Within PBEsol+DMFT, the neutral oxygen interstitial (O_i) in WMo2VS8 (space group P-6m2) (36-atom cell) is found to have a largest lasting moment of a d shell in the paramagnet of 0.496 μB and a largest instantaneous moment of a d shell of 1.822 μB.

Within PET-OMAD-S (machine-learned potential), Y4GaAu3 (space group Cm) is found to have an elastic Debye temperature of 194.2 K.

The (11-20) surface of TlCdAsBr6 (space group P312) (10.4 Å film) was studied in LDA, where its electron affinity equals 3.86 eV.

Within HSE06, Pt2Si (space group P31m) is found to have a density of states within about 0.4 eV of the Fermi level of 0.161 states/eV per atom.

Within vdW-DF3-opt1, Hg3BiI3 (space group Pm) (remark: doubtful: it includes the strain energy of another functional's geometry) is found to have a formation energy of -0.33 eV/atom.

Within HSE06, the (10-10) RbAgF2 surface (space group R-3m) (5.9 Å film) is found to have an ionization potential of 5.96 eV.

Ni2B (space group I4/mcm) was studied in optB88-vdW, where its density of states within about 0.4 eV of the Fermi level equals 0.647 states/eV per atom.

Within PBEsol, a neutral hafnium-site vacancy (V_Hf) (site 3 of 3) in Hf3W3C4Si2 (space group P3m1) (48-atom cell, from the pure elements) (remark: doubtful: the cells may differ in a second way, such as a distortion that only some of them made, so their differences needn't come from the stated change) is found to have a formation energy of 6.61 eV.

the (010) FeBi2HfO6 surface (space group P21/c) (12.0 Å film) was studied in AM05, where its largest spin moment on one atom equals 3.546 μB.

Within r2SCAN, Sn substituting for Ge (5-fold site) in ThIr2Ge2 (space group Cmme) (1 in 12) is found to have a substitution energy of 0.88 eV.

Within PBEsol+DMFT, the (110) FeNi5 surface (space group P4/mmm) (3.5 Å film) is found to have a calculated band gap of 0.00 eV.

Within BLYP, the (100) surface of beta-ZrSi (space group Cmcm) (5.6 Å film) is found to have a density of states within about 0.2 eV of the Fermi level of 0.784 states/eV per atom.